DFT results

At the PBEsol level, Au2InBi2 (P21/m) (-1.6% biaxial strain in the (100) plane) shows a longest Au bond length in the first coordination shell of 3.416 Å and an εzz (z normal to the (100) plane) of 2.240 %.
At the HSE12s level, BaNbS₃ (barium niobium sulfide) (Pm-3m) ((001) biaxial strain, ε = +1%) shows a calculated electronic band gap of 0.00 eV.
At the WC level, intermetallic Co₄PtAl₃ (P4mm) shows a magnetic moment of 0.61 Bohr magnetons per atom.
At the PBEsol level, Zr₃AlP (zirconium aluminum phosphide) (Cmcm) shows a mean density of states in a window of roughly ±0.2 eV centred on EF of 0.762 states/eV per atom, a G_VRH of 38.12 GPa, a Young's modulus (Voigt–Reuss–Hill average) of 102.6 GPa, a ν (Hill average) of 0.346, a polycrystalline longitudinal sound velocity of 5.422 km s⁻¹ and a transverse elastic wave velocity in the polycrystal of 2.631 km s⁻¹.
According to PET-OMat-S (machine-learned potential), intermetallic TiRhPtCu (Pmmm) has a G_VRH of 93.64 GPa, a Young's modulus (Voigt–Reuss–Hill average) of 243.3 GPa, a ν (Hill average) of 0.299, a polycrystalline longitudinal sound velocity of 5.210 km s⁻¹, a transverse elastic wave velocity in the polycrystal of 2.789 km s⁻¹ and a Debye temperature from elastic wave velocities of 383.7 K.
According to r2SCAN+rVV10, VW2Se4Te2 (P3m1) has a ρ_calc of 7.992 g/cm³, an average distance from each atom to its closest neighbor of 2.584 Å, an a of 3.380 Å, a unit-cell parameter c of 20.79 Å and an average distance from the V site to its 6 nearest neighbors of 2.656 Å.
According to PBEsol, Hf₄AlC₂Se (P-6m2) has a mean atomic volume of 15.9 Å³/atom.
At the LAK level, C11b Ti₂Pd shows a mean density of states in a window of roughly ±0.2 eV centred on EF of 0.583 states/eV per atom and an average Fermi velocity of 4.560 10⁵ m/s.
At the r²SCAN level, Sb2O5 (Cmmm) shows a ρ_calc of 5.663 g/cm³, an average distance from each atom to its closest neighbor of 1.931 Å, an a of 3.906 Å, a lattice parameter b of 12.80 Å, a unit-cell parameter c of 3.793 Å and a shortest Sb nearest-neighbor distance of 1.896 Å. In the lab, Sb2O5 (C2/c) shows a density of 6.7 g/cm³.
According to SCAN, Na₂AgAuSe₂ (sodium silver gold selenide) (P-6m2) (in the Na₂AgAuTe₂ lattice) has a mean density of states in a window of roughly ±0.2 eV centred on EF of 0.052 states/eV per atom.
According to PBEsol, intermetallic RuPt₃ (Pm-3m) has a mean atomic volume of 14.6 Å³/atom.
According to BEEF-vdW, intermetallic NbRu₂ (P6₃/mmc) has a mean density of states in a window of roughly ±0.4 eV centred on EF of 1.065 states/eV per atom.
At the PBEsol level, Fe3Pd (Cmmm) shows a formation energy from the elements of 0.09 eV/atom.
At the GW (G₀W₀@HSE06) level, MgZn₅S₄Se₂ (P3m1) (pressure: 1 GPa) shows a calculated electronic band gap of 3.32 eV.
At the PET-MAD-S 1.6+D3(BJ) (machine-learned potential) level, Ga4Al4TeSe7 (P3m1) shows a C44 of 8.26 GPa and a ν (Hill average) of 0.250.
According to HSE06, Ti₆CoS₂ (titanium cobalt sulfide) (P-62m) has a calculated electronic band gap of 0.00 eV.
At the r²SCAN level, Au2CdSiTe4 (I-42m) shows a C44 of 21.83 GPa, a ν (Hill average) of 0.360, a polycrystalline longitudinal sound velocity of 3.245 km s⁻¹, a transverse elastic wave velocity in the polycrystal of 1.516 km s⁻¹ and a Debye temperature from elastic wave velocities of 162.0 K.
According to HSE06, Ni₂Mo₃O₈ (nickel molybdenum oxide) (P6₃mc) ((0001) biaxial strain, ε = -2%) (remark: doubtful: a label or description may not fit the structure that was computed) has a magnetic moment of 0.31 Bohr magnetons per atom.
According to PBEsol, CaSi₂O₅ (Cmcm) (remark: doubtful) has a hole conductivity effective mass (directional harmonic mean) of 1.562 mₑ.
At the revTPSS level, PbVF6 (R-3m) shows a max. atomic spin moment ms of 0.933 μB.
According to PBEsol, Cu2ZnSnSe2Te2 (C2) (+0.75% uniaxial strain along [001]) has a mean density of states in a window of roughly ±0.2 eV centred on EF of 0.082 states/eV per atom, an E_strained − E_unstrained of 0.178 meV/atom and a uniaxial tensile stress (negative in compression) of 0.305 GPa.
At the HSE06+D3(BJ) level, Ag₂SnCl₆ (silver tin chloride) (R-3) shows a calculated smallest direct gap of 3.343 eV.
At the optB86b-vdW+U level, GdAgOS (P4/nmm) shows a calculated electronic band gap of 1.16 eV.
According to PBEsol, GdSb₂ (gadolinium antimonide) (P4/nmm) has a mean density of states in a window of roughly ±0.4 eV centred on EF of 0.677 states/eV per atom and a max. atomic spin moment ms of 6.807 μB.
At the MS-PBEl level, V₂InC (vanadium indium carbide) (P6₃/mmc) shows a mean atomic volume of 13.3 Å³/atom.
At the PET-OMat-S (machine-learned potential) level, Ti₄Co₃IrP₄ (titanium cobalt iridium phosphide) (P-43m) shows a mean atomic volume of 14.2 Å³/atom.
At the r²SCAN level, MgZn₃S₂TeSe (Pm) shows a formation energy from the elements of -0.94 eV/atom.
According to LDA, CsV₂S₂O (P4/mmm) has a mean atomic volume of 18.0 Å³/atom.
At the GW (G₀W₀@r2SCAN) level, CuSnO₂ (copper tin oxide) (C2/m) ((010) biaxial strain, ε = -3%) shows a calculated electronic band gap of 2.05 eV.
At the EV93 level, BaCaAl₄Se₄Te₄ (C222) (uniaxially strained by +0.75% along [010]) shows an electron band mass of 0.47 mₑ.
At the r²SCAN level, Nb₂Cr₂CN₂ (Imm2) shows a formation energy from the elements of -0.61 eV/atom.
According to TM, WCr₂PtN (tungsten chromium platinum nitride) (P4/mmm) has a calculated electronic band gap of 0.00 eV.